Calculated properties

1. FeAs2 (Pnnm, no. 58): HSE06 + spin-orbit coupling undoped Seebeck coefficient at 600 K 391 uV/K, undoped Seebeck coefficient at 900 K 245 uV/K
2. BaMg5Si3 (Cmcm): r²SCAN + spin-orbit coupling (remark: The undoped crystal's own electrons and holes change the coefficient by 10 μV/K or more up to 10¹⁹ per cm³ at 300 K, up to 10²⁰ at 600 K and up to 10²⁰ at 900 K, and the second set's often at heavier doping and lower temperature too. Those values, of which some even have their sign reversed, hang on the overlap, and on giving electrons and holes the same relaxation time. r2SCAN can close a real gap. HSE06 gives these bands a gap of 0.07 eV) Sc (undoped, 900 K) -13 uV/K
3. BaCuSF (P4/nmm, no. 129): r²SCAN + spin-orbit coupling thermoelectric power of the undoped crystal parallel to the a axis at 900 K -534 uV/K, Sc (undoped, 900 K) -1119 uV/K
4. BaIn2As2 (P2/m, no. 10): HSE06 + spin-orbit coupling undoped Seebeck coefficient at 300 K -530 uV/K
5. CsCuS4 (P212121): r²SCAN + spin-orbit coupling (remark: The holes are so heavy that they may hop rather than move in bands, which the calculation assumes) undoped b-axis Seebeck coefficient at 900 K -14 uV/K
6. Sn2Sb2Te4S (P-3m1, no. 164): r²SCAN + spin-orbit coupling (remark: The undoped crystal's own electrons and holes change the coefficient by 10 μV/K or more up to 10¹⁸ per cm³ at 300 K, up to 10¹⁹ at 600 K and up to 10²⁰ at 900 K, and the second set's often at heavier doping and lower temperature too. Those values hang on the gap, and on giving electrons and holes the same relaxation time. r2SCAN usually makes a gap too narrow. HSE06 gives these bands a gap of 0.11 eV) thermoelectric power of the undoped crystal parallel to the a axis at 300 K -6 uV/K, thermoelectric power of the undoped crystal parallel to the a axis at 600 K 29 uV/K, thermoelectric power of the undoped crystal parallel to the a axis at 900 K 30 uV/K, Sc (undoped, 900 K) 128 uV/K
7. Rb2P3 (Fmmm, no. 69): HSE06 + spin-orbit coupling thermoelectric power of the undoped crystal parallel to the a axis at 600 K 236 uV/K, thermoelectric power of the undoped crystal parallel to the a axis at 900 K 166 uV/K, undoped b-axis Seebeck coefficient at 600 K 503 uV/K, undoped b-axis Seebeck coefficient at 900 K 396 uV/K, Sc (undoped, 600 K) -730 uV/K, Sc (undoped, 900 K) -457 uV/K
8. Y3Pd2Si3 (Cmcm): r²SCAN + spin-orbit coupling (remark: The undoped crystal's own electrons and holes change the coefficient by 10 μV/K or more up to 10²¹ per cm³ at 300 K, up to 10²¹ at 600 K and up to 10²¹ at 900 K, and the second set's often at heavier doping and lower temperature too. Those values hang on the overlap, and on giving electrons and holes the same relaxation time. HSE06 gives these bands no gap) thermoelectric power of the undoped crystal parallel to the a axis at 300 K 9 uV/K
9. CdC6O4Cl2·3H2O (C2/c, no. 15): HSE06 + spin-orbit coupling undoped Seebeck coefficient at 900 K 411 uV/K
10. hexagonal Ge2Sb2Te5 (P-3m1): r²SCAN + spin-orbit coupling (remark: The undoped crystal's own electrons and holes change the coefficient by 10 μV/K or more up to 10¹⁸ per cm³ at 300 K, up to 10¹⁹ at 600 K and up to 10²⁰ at 900 K, and the second set's often at heavier doping and lower temperature too. Those values hang on the gap, and on giving electrons and holes the same relaxation time. r2SCAN usually makes a gap too narrow. HSE06 gives these bands a gap of 0.25 eV) undoped Seebeck coefficient at 300 K 51 uV/K, undoped Seebeck coefficient at 600 K 88 uV/K, undoped Seebeck coefficient at 900 K 61 uV/K
11. AgCuHgSiS4 (I-4, no. 82): HSE06 + spin-orbit coupling thermoelectric power of the undoped crystal parallel to the a axis at 900 K -579 uV/K, Sc (undoped, 900 K) -518 uV/K
12. trigonal GeSb2Te4: r²SCAN + spin-orbit coupling (remark: The undoped crystal's own electrons and holes change the coefficient by 10 μV/K or more up to 10¹⁸ per cm³ at 300 K, up to 10¹⁹ at 600 K and up to 10²⁰ at 900 K, and the second set's often at heavier doping and lower temperature too. Those values hang on the gap, and on giving electrons and holes the same relaxation time. r2SCAN usually makes a gap too narrow. HSE06 gives these bands a gap of 0.21 eV) undoped Seebeck coefficient at 300 K 17 uV/K, undoped Seebeck coefficient at 600 K 49 uV/K, undoped Seebeck coefficient at 900 K 37 uV/K
13. YWC2 (Pnma): HSE06 + spin-orbit coupling Sc (undoped, 300 K) -8 uV/K, Sc (undoped, 600 K) -14 uV/K, Sc (undoped, 900 K) -23 uV/K
14. Ba6TeSe2S3 (C2/m): r²SCAN + spin-orbit coupling thermopower S (undoped, best-conducting direction, 900 K) -274 uV/K
15. SrYAgTe2Se (Cmcm, no. 63): HSE06 + spin-orbit coupling undoped Seebeck coefficient at 600 K 13 uV/K
16. BaSr4Te5 (I4/mmm, no. 139): HSE06 + spin-orbit coupling undoped Seebeck coefficient at 900 K -293 uV/K
17. LaSiP3 (P21/c, no. 14): HSE06 + spin-orbit coupling thermopower S (undoped, best-conducting direction, 600 K) -670 uV/K, thermopower S (undoped, best-conducting direction, 900 K) 201 uV/K, undoped Seebeck coefficient along the second-best conducting direction at 600 K 401 uV/K, undoped Seebeck coefficient along the third-best conducting direction at 600 K -900 uV/K
18. Al2GeTe4 (I-4, no. 82): r²SCAN + spin-orbit coupling (remark: The undoped crystal's own electrons and holes change the coefficient by 10 μV/K or more up to 10¹⁸ per cm³ at 600 K and up to 10¹⁹ at 900 K, and the second set's often at heavier doping and lower temperature too. Those values hang on the gap, and on giving electrons and holes the same relaxation time. r2SCAN usually makes a gap too narrow. HSE06 gives these bands a gap of 0.88 eV) undoped Seebeck coefficient at 300 K 152 uV/K
19. BaAu2SnSe3S (P1): HSE06 + spin-orbit coupling undoped Seebeck coefficient along the second-best conducting direction at 600 K -524 uV/K, undoped Seebeck coefficient along the third-best conducting direction at 600 K -112 uV/K
20. CdAl4As4Se (R3m, no. 160): HSE06 + spin-orbit coupling thermoelectric power of the undoped crystal parallel to the a axis at 900 K -561 uV/K, Sc (undoped, 900 K) -518 uV/K
21. Ba3SnP3 (P21/c, no. 14): HSE06 + spin-orbit coupling thermopower S (undoped, best-conducting direction, 600 K) 510 uV/K, undoped Seebeck coefficient along the second-best conducting direction at 600 K 539 uV/K, undoped Seebeck coefficient along the third-best conducting direction at 600 K -469 uV/K
22. WMo3Se8 (P-6m2): r²SCAN + spin-orbit coupling (remark: The undoped crystal's own electrons and holes change the coefficient by 10 μV/K or more up to 10¹⁸ per cm³ at 900 K, and the second set's often at heavier doping and lower temperature too. Those values hang on the gap, and on giving electrons and holes the same relaxation time. r2SCAN usually makes a gap too narrow) undoped Seebeck coefficient at 600 K -139 uV/K, undoped Seebeck coefficient at 900 K -62 uV/K
23. Ag3SnP7 (P21/m, no. 11): r²SCAN + spin-orbit coupling (remark: The undoped crystal's own electrons and holes change the coefficient by 10 μV/K or more up to 10¹⁸ per cm³ at 600 K and up to 10¹⁹ at 900 K, and the second set's often at heavier doping and lower temperature too. Those values hang on the gap, and on giving electrons and holes the same relaxation time. r2SCAN usually makes a gap too narrow. HSE06 gives these bands a gap of 1.09 eV) thermopower S (undoped, best-conducting direction, 300 K) 182 uV/K, undoped Seebeck coefficient along the second-best conducting direction at 300 K -921 uV/K
24. TaSe3 (P21/m, no. 11): HSE06 + spin-orbit coupling undoped Seebeck coefficient at 900 K 5 uV/K